{"compound": "CdZn₃SeTe₃", "space_group": "Amm2", "system": "-0.5% (010) biaxial strain", "method": "GLLB-SC", "calculated band gap [eV]": 1.6}
{"compound": "Ce₃SnO₈", "space_group": "Pm-3m", "method": "HSE06", "calculated band gap [eV]": 2.1}
{"compound": "InGa₂AlAs₄", "space_group": "Pmm2", "method": "HSE06", "calculated band gap [eV]": 1.3}
{"compound": "Al₄N₃P", "space_group": "Pm", "method": "LDA", "calculated band gap [eV]": 0.6}